DFT results

Sc5Ga3N8 (space group R-3m)
functional: r²SCAN
density: 5.338 g/cm3
average nearest-neighbour interatomic distance: 2.186 Å
unit-cell parameter a: 3.130 Å
lattice constant c: 60.07 Å
average Ga-site bond length (6 nearest neighbors): 2.159 Å

ordered Li2SnSe1.5S0.5Te (space group P1)
functional: GGA-PBEsol
density: 4.111 g/cm3
average nearest-neighbour interatomic distance: 2.503 Å
unit-cell parameter a: 6.994 Å
cell parameter along the b axis: 7.225 Å
lattice constant c: 7.250 Å

Zn2PdNi (space group P4/mmm)
functional: r²SCAN
density: 9.572 g/cm3
average nearest-neighbour interatomic distance: 2.572 Å
unit-cell parameter a: 3.936 Å
lattice constant c: 3.313 Å
average Zn-site bond length (12 nearest neighbors): 2.643 Å

Na2SrGeBr6 (space group R3)
functional: HSE
density: 3.534 g/cm3
average nearest-neighbour interatomic distance: 2.875 Å
unit-cell parameter a: 7.464 Å
lattice constant c: 20.03 Å
average Ge-site bond length (6 nearest neighbors): 2.838 Å

pyrite PdSe2, +0.75% (001) biaxial strain
functional: GGA-PBEsol
density: 7.517 g/cm3
average nearest-neighbour interatomic distance: 2.484 Å
longest Se–neighbour distance in the first coordination sphere: 2.587 Å
experimental value: unstrained PdSe2 (distorted pyrite-type orthorhombic, Pbca): density 6.77 g/cm³

ordered Na0.5Li1.5S (space group P-4m2)
functional: GGA-PBEsol
density: 1.736 g/cm3
average nearest-neighbour interatomic distance: 2.537 Å
unit-cell parameter a: 4.178 Å
lattice constant c: 5.914 Å
average S-site bond length (8 nearest neighbors): 2.561 Å

Cs2TeI4Cl2 (space group I4/mmm)
functional: r²SCAN
density: 4.195 g/cm3
average nearest-neighbour interatomic distance: 3.068 Å
unit-cell parameter a: 8.273 Å
lattice constant c: 11.24 Å
mean nearest-neighbor distance d_NN(I): 2.957 Å
mean nearest-neighbor distance d_NN(Cl): 2.556 Å

VNi8 (space group I4/mmm)
functional: r²SCAN
density: 9.030 g/cm3
average nearest-neighbour interatomic distance: 2.457 Å
unit-cell parameter a: 7.412 Å
lattice constant c: 3.484 Å
average V-site bond length (12 nearest neighbors): 2.459 Å